Computed values

Formula & Space group & Method & Poisson's ratio (Voigt–Reuss–Hill average) & Longitudinal wave speed c_L in a polycrystal [km s⁻¹] & Polycrystalline transverse sound velocity [km s⁻¹] & Debye characteristic temperature from elastic data [K] & experiment \\
\hline
rock-salt ScN & Fm3̄m & GGA-PBEsol & 0.191 & 9.978 & 6.165 & 905.2 & Debye temperature 721 K \\